We ran DFT-PBEsol on the (100) surface of tetragonal Ru4CaGe6 (I-42m) (slab thickness = 9.7 Å) and found that its calculated band gap is 0.0 eV. We ran DFT-r2SCAN on B2 AlDy and found that its calculated band gap is 0.0 eV. When a (010)-oriented film of ordered Hg0.75Zn0.25S (ca. 8 Å thick, in the ordered crystal's own setting, outermost S sites occupied by Se) is calculated with HSEsol, the calculated band gap is 1.8 eV. When rhombohedral ZnGeS3 (R-3) is calculated with HSE06+D3, the calculated band gap is 2.0 eV. We ran DFT-r2SCAN on the (11-20) surface of V3AgS6 (R-3) (5.5 Å film) (remark: doubtful: the gap is so narrow that the bands may be crossed or inverted) and found that its calculated band gap is 0.1 eV. When the (11-20) surface of RbScGeBr6 (P312) (14.0 Å film) is calculated with sX-LDA, the calculated band gap is 3.7 eV. When the (110) surface of tetragonal CuPdHf (P4/mmm) (slab thickness = 9.5 Å) is calculated with DFT-PBEsol, the calculated band gap is 0.0 eV. We ran r2SCAN+D4 on the (100) surface of monoclinic Zn9Mg2Ca (C2/m) (slab thickness = 8.5 Å) and found that its calculated band gap is 0.0 eV.